{"compound": "CsNaO8BrCl", "space_group": "R3m", "method": "HSE", "calculated energy gap [eV]": 5.70}
{"compound": "ordered Cs₀.₂₅Rb₀.₂₅K₀.₅CaAs", "space_group": "I4mm, tetragonal", "method": "GGA-PBEsol", "calculated energy gap [eV]": 1.26}
{"compound": "Cs5AuO2S", "space_group": "P4/mmm", "method": "HSE", "calculated energy gap [eV]": 2.31}
{"compound": "copper tin telluride (Cu₂SnTe₃)", "space_group": "Cmc2₁, orthorhombic", "method": "HSE", "remark": "doubtful", "calculated energy gap [eV]": 0.30}